DFT results

r²SCAN gives TiVMn2 (space group P4/mmm) a net spin moment of 0.24 μ_B/atom.
r²SCAN gives YFe4Sb2 (space group P42/mnm) a net spin moment of 1.51 μ_B/atom.
r²SCAN+U gives Hg3NpSe2Cl6 (space group C2/m) a net spin moment of 0.25 μ_B/atom.
r²SCAN+rVV10 gives Ba4Np3S10 (space group I4/mmm) a net spin moment of 0.00 μ_B/atom.
r²SCAN predicts that LiGdHgPb (space group F-43m) has a net spin moment of 0.00 μ_B/atom.
r²SCAN+rVV10 gives Tl2ScPaSe4 (space group P2/m) a net spin moment of 0.24 μ_B/atom.
r²SCAN+rVV10 predicts that K3AgPu2S6 (space group C2/m) has a net spin moment of 0.67 μ_B/atom.
r²SCAN+rVV10 gives CePaTe4 (space group Imm2) a net spin moment of 0.33 μ_B/atom.
r²SCAN+rVV10 gives Rb3CuMg2Cl9 (space group C2/m) a net spin moment of 0.00 μ_B/atom.
r²SCAN gives Sc5ZrCo4 (space group P4/mmm) a net spin moment of 0.00 μ_B/atom.
r²SCAN gives La6YIn (space group P4/mmm) a net spin moment of 0.00 μ_B/atom.
r²SCAN predicts that CePaN2Se (space group I4mm) has a net spin moment of 0.20 μ_B/atom.
r²SCAN+U predicts that NaIn2NpBr6 (space group R3) has a net spin moment of 0.40 μ_B/atom.
r²SCAN+U predicts that Ca2Cu(AsO4)2·2H2O (space group P21/c) has a net spin moment of 0.05 μ_B/atom.
r²SCAN gives ordered CoGa0.5Al0.5 (space group P4/mmm) a net spin moment of 0.00 μ_B/atom.
r²SCAN predicts that LaEuCuS3 (space group Pnma) has a net spin moment of 1.17 μ_B/atom.